Calculated properties

With a mean-field microkinetic model on rev-vdW-DF2 (worse than guessing on published processes), we obtain for thermal ALD of Ru on Ru(0001) from Ru(EtCp)2, then HI, then H2 (doses: 10 Pa for 2 s then 100 Pa for 10 s then 100 Pa for 10 s, with 5 s purges) (remark: this model missed its lab check; the model has no sink for the precursor's carbon, so any that stays limits growth; no growth of Ru, with solid C favoured; that may be false, as this functional puts deposition too far uphill) a net Ru deposition per ALD cycle at 100 °C of 0.00 atoms/nm², a net Ru deposition per ALD cycle at 200 °C of 0.00 atoms/nm², a net Ru deposition per ALD cycle at 300 °C of 0.011 atoms/nm² and a net Ru deposition per ALD cycle at 400 °C of 0.095 atoms/nm².